Simulation summary

## Ti<sub>2</sub>PTe<sub>2</sub> (0001) surface (No. 166)
r²SCAN+D4 results
vacuum work function: 5.05 eV